Calculated properties

When tetragonal Pt₉Zr₂Mg [No. 123] is calculated with r2SCAN, the cell volume per atom is 16 Å³/atom. We ran r2SCAN on triclinic Au₄PtPd₇ [No. 2] and found that its density of states at the Fermi level is 1.10 per eV per atom. We ran r2SCAN+rVV10 on monoclinic C₁₀H₁₀Cl₂CoN₂O₂ [No. 15] and found that its absolute difference between majority- and minority-spin VBM energies is 0.91 eV and its spin splitting between the conduction band edges is 0.57 eV. We ran r2SCAN on Sc4IrBi2 [I4/mcm] and found that its ρλ figure of merit along the worst transport axis is 91.8 ×10⁻¹⁶ Ω m² and its current spin polarization is -96 %. We ran r2SCAN on orthorhombic GaNi₃V₂ [No. 65] and found that its imaginary part of the dielectric constant due to interband transitions at 0.5 eV is 42, its imaginary part of the dielectric constant due to interband transitions at 0.75 eV is 39, its imaginary part of the dielectric constant due to interband transitions at 1 eV is 36, its imaginary part of the dielectric constant due to interband transitions at 1.25 eV is 29, its imaginary part of the dielectric constant due to interband transitions at 1.5 eV is 27 and its imaginary part of the dielectric constant due to interband transitions at 2 eV is 26. We ran r2SCAN+U on LiTi2O4 [C2/m] and found that its maximum integrated spin magnetization within an atomic sphere is 0.49 Bohr magnetons. When monoclinic Cd₃KRbO₄ [No. 8] is calculated with HSE06, the theoretical VBM–CBM gap is 1.7 eV. We ran r2SCAN on LiGdCu2P2 [P-3m1] and found that its imaginary part of the dielectric constant due to interband transitions at 0.5 eV is 2.1, its imaginary part of the dielectric constant due to interband transitions at 0.75 eV is 7.5, its imaginary part of the dielectric constant due to interband transitions at 1 eV is 13, its imaginary part of the dielectric constant due to interband transitions at 1.25 eV is 13, its imaginary part of the dielectric constant due to interband transitions at 1.5 eV is 15 and its imaginary part of the dielectric constant due to interband transitions at 2 eV is 16. We ran r2SCAN+rVV10 on rhombohedral VBi₃Tl₃S₈ [No. 166] and found that its first-neighbor distance r(V–S) is 2.46 Å, its first-neighbor distance r(Bi–S) is 2.79 Å and its first-neighbor distance r(Tl–S) is 3.09 Å. We ran r2SCAN on Na3Pr(BO3)2 [P21/c] and found that its conduction-band effective mass is 0.56 m₀. We ran r2SCAN+U on Sr3Fe3TaSi2O14 [P321] and found that its single-crystal elastic constant C11 is 133 GPa, its single-crystal elastic constant C12 is 73.3 GPa, its single-crystal elastic constant C13 is 72.8 GPa, its single-crystal elastic constant C33 is 194 GPa, its single-crystal elastic constant C44 is 42.9 GPa and its single-crystal elastic constant C14 is -7.9 GPa. When orthorhombic Fe₅Sr₄BaO₁₅ [No. 65] is calculated with r2SCAN+U, the saturation magnetisation μ_0M_s is 0.80 T and the spin polarisation at the Fermi level is 90 %.